Q: What does r2SCAN meta-GGA give for Zr at the (213̄1) twin interface of hcp Ru (one solute per 0.93 nm² of GB, occupying the most loosely packed Ru site) (remark: this method missed its lab check)?
A: The segregation energy from a substitutional site in bulk Ru (negative if bound) is -1.29 eV.

Task: estimate the r2SCAN meta-GGA result for Al at the coincidence interface of Ru(0001) with O-terminated α-quartz SiO2(0001) (most stable interstitial site, one solute atom per 0.82 nm², matched at 13:4 surface cells, rotated by 13.9°, SiO2 strained by -0.9% and -0.9%) (remark: not checked against measurements; an idealized interface, with no sites tried inside the SiO2; may depend strongly on the coverage).
Answer: segregation energy from a substitutional site in bulk Ru (negative if bound) -3.00 eV